DFT results

According to DFT (r2SCAN), GdOs2Si2 in I4/mmm, tetragonal has a Gd 5d orbital occupancy per atom of 2.1, a band center ε_5d − EF of occupied Gd states of -2.96 eV, a Gd 4f orbital occupancy per atom of 7.1, a band center ε_4f − EF of occupied Gd states of -5.04 eV, an Os 5d orbital occupancy per atom of 7.2 and a band center ε_5d − EF of occupied Os states of -2.68 eV.
At the DFT (r2SCAN) level, Pd9Ga2Sn in P4/mmm, tetragonal shows a Sn 5s orbital occupancy per atom of 1.4, a band center ε_5s − EF of occupied Sn states of -7.60 eV, a Sn 5p orbital occupancy per atom of 2.4 and a band center ε_5p − EF of occupied Sn states of -4.23 eV.
At the r2SCAN+rVV10 level, Y2PdSb2 in P63mc, hexagonal shows an Y 4d orbital occupancy per atom of 2.0, a band center ε_4d − EF of occupied Y states of -3.12 eV, a Pd 4d orbital occupancy per atom of 9.3, a band center ε_4d − EF of occupied Pd states of -3.87 eV, a Sb 5s orbital occupancy per atom of 1.5 and a band center ε_5s − EF of occupied Sb states of -10.16 eV.
According to DFT (r2SCAN), Sr2IrPtAl4 in Amm2, orthorhombic has an Ir 5d orbital occupancy per atom of 8.4, a band center ε_5d − EF of occupied Ir states of -2.81 eV, a Pt 5d orbital occupancy per atom of 9.1, a band center ε_5d − EF of occupied Pt states of -3.98 eV, an Al 3p orbital occupancy per atom of 2.4 and a band center ε_3p − EF of occupied Al states of -2.91 eV.
According to DFT (r2SCAN), Tb2RuGe2 in C2/m, monoclinic has a Ge 4p orbital occupancy per atom of 2.9 and a band center ε_4p − EF of occupied Ge states of -2.95 eV.
According to r2SCAN+rVV10, CHAgO2 in Pccn, orthorhombic has an O 2p orbital occupancy per atom of 4.7 and a VBM-referenced center of mass of the occupied O 2p partial DOS of -4.81 eV.
At the DFT (r2SCAN) level, La2YAg3 in P4/mmm, tetragonal shows an Ag 4d orbital occupancy per atom of 9.7 and a band center ε_4d − EF of occupied Ag states of -5.11 eV.
According to DFT (r2SCAN), Mn3Zn2N in P4132, cubic has a Mn 3d orbital occupancy per atom of 5.7, a band center ε_3d − EF of occupied Mn states of -2.96 eV, a Zn 3d orbital occupancy per atom of 10, a band center ε_3d − EF of occupied Zn states of -7.80 eV, a N 2p orbital occupancy per atom of 4.4 and a band center ε_2p − EF of occupied N states of -5.72 eV.
According to r2SCAN+rVV10, Sm2(Se2O5)2(SeO3) in P21/c has a Sm 5d orbital occupancy per atom of 1.2, a VBM-referenced center of mass of the occupied Sm 5d partial DOS of -3.32 eV, a Se 4p orbital occupancy per atom of 2.1, a VBM-referenced center of mass of the occupied Se 4p partial DOS of -4.74 eV, an O 2p orbital occupancy per atom of 4.8 and a VBM-referenced center of mass of the occupied O 2p partial DOS of -2.60 eV.
According to DFT (r2SCAN), V4WCr3 in Pmmm, orthorhombic has a V 3d orbital occupancy per atom of 3.9, a band center ε_3d − EF of occupied V states of -1.63 eV, a W 5d orbital occupancy per atom of 5.1, a band center ε_5d − EF of occupied W states of -2.31 eV, a Cr 3d orbital occupancy per atom of 5.2 and a band center ε_3d − EF of occupied Cr states of -1.62 eV.
At the r2SCAN+rVV10 level, Y5CoBi2 in Pnma, orthorhombic shows an Y 4d orbital occupancy per atom of 2.1, a band center ε_4d − EF of occupied Y states of -1.76 eV, a Co 3d orbital occupancy per atom of 7.8, a band center ε_3d − EF of occupied Co states of -1.83 eV, a Bi 6s orbital occupancy per atom of 1.6 and a band center ε_6s − EF of occupied Bi states of -11.42 eV.
According to DFT (r2SCAN), Sc2HfZr in R3m, rhombohedral has a Sc 3d orbital occupancy per atom of 1.8, a band center ε_3d − EF of occupied Sc states of -1.09 eV, a Hf 5d orbital occupancy per atom of 3.1, a band center ε_5d − EF of occupied Hf states of -1.29 eV, a Zr 4d orbital occupancy per atom of 3.2 and a band center ε_4d − EF of occupied Zr states of -1.21 eV.
According to DFT (r2SCAN), SrPtGe in I41md, tetragonal has a Pt 5d orbital occupancy per atom of 9.2, a band center ε_5d − EF of occupied Pt states of -3.37 eV, a Ge 4s orbital occupancy per atom of 1.6, a band center ε_4s − EF of occupied Ge states of -8.72 eV, a Ge 4p orbital occupancy per atom of 3.2 and a band center ε_4p − EF of occupied Ge states of -2.79 eV.
At the r2SCAN+U+rVV10 level, MgInTiCl6 in Cc, monoclinic shows an In 5s orbital occupancy per atom of 1.9, a VBM-referenced center of mass of the occupied In 5s partial DOS of -2.01 eV, an In 5p orbital occupancy per atom of 0.7, a Ti 3d orbital occupancy per atom of 2.4, a VBM-referenced center of mass of the occupied Ti 3d partial DOS of -2.53 eV and a Cl 3p orbital occupancy per atom of 5.6.
At the DFT (r2SCAN) level, Sc5Ge4 in C2/m, monoclinic shows a Sc 3d orbital occupancy per atom of 1.9, a band center ε_3d − EF of occupied Sc states of -1.75 eV, a Ge 4s orbital occupancy per atom of 1.4, a band center ε_4s − EF of occupied Ge states of -8.90 eV, a Ge 4p orbital occupancy per atom of 3.2 and a band center ε_4p − EF of occupied Ge states of -2.89 eV.
At the DFT (r2SCAN) level, Ba4Ag2N in I4/mmm shows a Ba 5p orbital occupancy per atom of 6.0, a band center ε_5p − EF of occupied Ba states of -14.13 eV, an Ag 4d orbital occupancy per atom of 9.9, a band center ε_4d − EF of occupied Ag states of -4.81 eV, a N 2p orbital occupancy per atom of 4.8 and a band center ε_2p − EF of occupied N states of -1.60 eV.
According to r2SCAN+rVV10, TlTmCdCl6 in P-31c, trigonal has a Cl 3p orbital occupancy per atom of 5.5 and a VBM-referenced center of mass of the occupied Cl 3p partial DOS of -1.92 eV.
According to DFT (r2SCAN), Pd12Al3Sb in P4/mmm, tetragonal has a Sb 5p orbital occupancy per atom of 3.0 and a band center ε_5p − EF of occupied Sb states of -4.91 eV.
According to DFT (r2SCAN), Ca6CuAu3 in P21/m, monoclinic has a Cu 3d orbital occupancy per atom of 9.9, a band center ε_3d − EF of occupied Cu states of -2.85 eV, an Au 5d orbital occupancy per atom of 9.9 and a band center ε_5d − EF of occupied Au states of -4.90 eV.
At the r2SCAN+U level, K3MnRe2O9 in P-3m1, trigonal shows a K 3p orbital occupancy per atom of 6.0, a band center ε_3p − EF of occupied K states of -13.23 eV, a Mn 3d orbital occupancy per atom of 5.1, a band center ε_3d − EF of occupied Mn states of -3.28 eV, a Re 5d orbital occupancy per atom of 4.0 and a band center ε_5d − EF of occupied Re states of -6.62 eV.
According to r2SCAN+rVV10, MnNbTe5 in P21/m, monoclinic has a Mn 3d orbital occupancy per atom of 5.5, a band center ε_3d − EF of occupied Mn states of -3.48 eV, a Nb 4d orbital occupancy per atom of 4.3, a band center ε_4d − EF of occupied Nb states of -2.98 eV, a Te 5s orbital occupancy per atom of 1.9 and a band center ε_5s − EF of occupied Te states of -11.56 eV.
At the DFT (r2SCAN) level, SrAgGa3 in I4mm shows an Ag 4d orbital occupancy per atom of 9.7, a band center ε_4d − EF of occupied Ag states of -5.39 eV, a Ga 4s orbital occupancy per atom of 1.2, a band center ε_4s − EF of occupied Ga states of -6.17 eV, a Ga 4p orbital occupancy per atom of 2.3 and a band center ε_4p − EF of occupied Ga states of -2.96 eV.
At the r2SCAN+rVV10 level, Gd5CuBi3 in P63/mcm, hexagonal shows a Gd 5d orbital occupancy per atom of 2.3, a band center ε_5d − EF of occupied Gd states of -2.15 eV, a Gd 4f orbital occupancy per atom of 7.0, a band center ε_4f − EF of occupied Gd states of -5.82 eV, a Cu 3d orbital occupancy per atom of 9.7 and a band center ε_3d − EF of occupied Cu states of -3.19 eV.
At the DFT (r2SCAN) level, BaSO4-type NaBH4 shows a B 2p orbital occupancy per atom of 2.9, a VBM-referenced center of mass of the occupied B 2p partial DOS of -1.02 eV, a H 1s orbital occupancy per atom of 1.0 and a VBM-referenced center of mass of the occupied H 1s partial DOS of -2.27 eV.
According to DFT (r2SCAN), La5Pd2Al in I4/mcm, tetragonal has an Al 3p orbital occupancy per atom of 2.2 and a band center ε_3p − EF of occupied Al states of -1.20 eV.
According to DFT (r2SCAN), MgRuPtGa in F-43m has a Ga 4p orbital occupancy per atom of 2.5 and a band center ε_4p − EF of occupied Ga states of -3.87 eV.
At the DFT (r2SCAN) level, LuH3 in P-3c1 shows a Lu 5d orbital occupancy per atom of 2.1, a band center ε_5d − EF of occupied Lu states of -4.28 eV, a Lu 4f orbital occupancy per atom of 14, a band center ε_4f − EF of occupied Lu states of -4.79 eV, a H 1s orbital occupancy per atom of 1.1 and a band center ε_1s − EF of occupied H states of -4.72 eV.
According to DFT (r2SCAN), Na2BePH in P21/m, monoclinic has a P 3p orbital occupancy per atom of 4.2, a VBM-referenced center of mass of the occupied P 3p partial DOS of -1.22 eV, a H 1s orbital occupancy per atom of 1.2 and a VBM-referenced center of mass of the occupied H 1s partial DOS of -4.05 eV.
At the DFT (r2SCAN) level, CsGa(SeO4)2 in C2/m shows a Cs 5p orbital occupancy per atom of 6.0, a VBM-referenced center of mass of the occupied Cs 5p partial DOS of -5.20 eV, a Ga 4s orbital occupancy per atom of 0.5, a VBM-referenced center of mass of the occupied Ga 4s partial DOS of -7.23 eV, a Ga 4p orbital occupancy per atom of 0.8 and a VBM-referenced center of mass of the occupied Ga 4p partial DOS of -5.28 eV.
According to DFT (r2SCAN), YSiO in R-3m has an Y 4d orbital occupancy per atom of 1.4, a VBM-referenced center of mass of the occupied Y 4d partial DOS of -4.82 eV, a Si 3p orbital occupancy per atom of 3.0, a VBM-referenced center of mass of the occupied Si 3p partial DOS of -3.46 eV, an O 2p orbital occupancy per atom of 4.9 and a VBM-referenced center of mass of the occupied O 2p partial DOS of -5.08 eV.
According to DFT (r2SCAN), Ti3Ga7 in C2/m, monoclinic has a Ti 3d orbital occupancy per atom of 3.1, a band center ε_3d − EF of occupied Ti states of -1.87 eV, a Ga 4s orbital occupancy per atom of 1.0, a band center ε_4s − EF of occupied Ga states of -6.85 eV, a Ga 4p orbital occupancy per atom of 2.2 and a band center ε_4p − EF of occupied Ga states of -4.16 eV.
At the DFT (r2SCAN) level, V12Fe3Co in Pmmm, orthorhombic shows a V 3d orbital occupancy per atom of 4.0, a band center ε_3d − EF of occupied V states of -1.76 eV, a Fe 3d orbital occupancy per atom of 6.8, a band center ε_3d − EF of occupied Fe states of -2.20 eV, a Co 3d orbital occupancy per atom of 7.8 and a band center ε_3d − EF of occupied Co states of -2.20 eV.